Computed values

Ba-Ag-In compound Ba₂Ag₃In₆ in No. 189; r2SCAN; ρλ along the worst axis: 54.1 ×10⁻¹⁶ Ω m²
Cr-Rh-Ir compound Cr₂RhIr in No. 25; r2SCAN; number of electrons in occupied 3d states per Cr atom: 5.0; barycentre of the filled part of the Cr 3d band referenced to the Fermi energy: -2.31 eV; number of electrons in occupied 4d states per Rh atom: 8.3; barycentre of the filled part of the Rh 4d band referenced to the Fermi energy: -3.12 eV; number of electrons in occupied 5d states per Ir atom: 7.9; barycentre of the filled part of the Ir 5d band referenced to the Fermi energy: -3.46 eV
Mg-Zr compound MgZr₂ in No. 12; r2SCAN; mean atomic volume: 23 A^3/atom
CaBe(PO4)F in P21/c; r2SCAN; elastic constant C44: 75.5 GPa; elastic constant C55: 49.0 GPa; elastic constant C66: 44.2 GPa; elastic constant C15: -10.4 GPa; elastic constant C25: -2.0 GPa; elastic constant C35: -5.0 GPa
YPtAu2 in I-4m2; r2SCAN; number of electrons in occupied 4d states per Y atom: 2.2; barycentre of the filled part of the Y 4d band referenced to the Fermi energy: -3.62 eV; number of electrons in occupied 5d states per Pt atom: 9.1; barycentre of the filled part of the Pt 5d band referenced to the Fermi energy: -3.11 eV; number of electrons in occupied 5d states per Au atom: 9.6; barycentre of the filled part of the Au 5d band referenced to the Fermi energy: -5.15 eV
C₁₂H₈CuN₂O₄ in No. 9; r²SCAN+rVV10; B_0: 21 GPa
SnNbP₂O₈ in No. 12; r2SCAN; electric field gradient (EFG) V_zz at tin nuclei: -7.39 ×10²¹ V/m²; (V_xx − V_yy)/V_zz at the Sn site: 0.97; electric field gradient (EFG) V_zz at niobium nuclei: -8.93 ×10²¹ V/m²; (V_xx − V_yy)/V_zz at the Nb site: 0.58; Nb quadrupolar coupling constant C_Q (absolute value): 69.1 MHz; highest ν_NQR(Nb): 11.2 MHz
lithium indium telluride LiInTe₂ in No. 33; r²SCAN+rVV10; mean Bader charge on lithium atoms: 0.87 e; mean Bader charge on indium atoms: 0.86 e; mean Bader charge on tellurium atoms: -0.87 e